First-principles data

Q: What does r²SCAN+rVV10 give for initially bare 4H-SiC(11-20), after adsorbing 7.5 H per nm² (1.07 nm² cell) (remark: this method missed its lab check on level shifts)?
A: The valence band edge of the top half of the slab, referenced to the vacuum level is -5.19 eV and the E_LUMO − E_vac for the upper half of the slab is -3.58 eV.

Q: What does r²SCAN+rVV10//rev-vdW-DF2 give for the reaction HCOOH* → COOH* + H* on Ru(10-15) precovered with 8.9 O per nm² (1.35 nm² cell) (remark: the same calculation in rev-vdW-DF2 missed its lab check on clean surfaces' barriers; the layer rearranges into a higher form than its reference, and a lower one may exist; the search may have missed a lower arrangement of the layer)?
A: The ETS − EIS, with the adsorbed reactant as initial state is 1.11 eV and the reverse activation barrier from the separately adsorbed products is 0.85 eV.

Task: estimate the r2SCAN meta-GGA result for Cl on O's site in amorphous In-Ga-Zn oxide (In:Ga:Zn = 5:1:6) (at an O site originally bonded to In at 2.14 Å, In at 2.20 Å, In at 2.21 Å, Fermi level at the conduction band minimum, against ½Cl2 and ½O2) (remark: a learned potential made the glass; not checked against measurements; one site in one model; includes a lasting rearrangement of the glass).
Answer: charged-state formation energy (q = +1) 0.59 eV

Task: estimate the r²SCAN+rVV10 result for the band of the rock of CH3 bonded to Si (mixed with the antisymmetric Si-C stretch of CH3 bonded to Si; the 3rd highest in wavenumber of 3 such; 2 modes per cell) at the reacting site after the step O-H* + SiMe3(NMe2) → O-SiMe3* + HNMe2 on α-cristobalite SiO2(101) with a trimethylsiloxy grafting density of 2.4 nm⁻² and 2.4 OH groups per nm² (1.6 nm² cell) (remark: not checked against measurements; one of several forms of this termination; the product may have lower forms; less sure, as it couples to atoms that were held).
Answer: IIR per cell (E ⊥ surface) 0.3 km/mol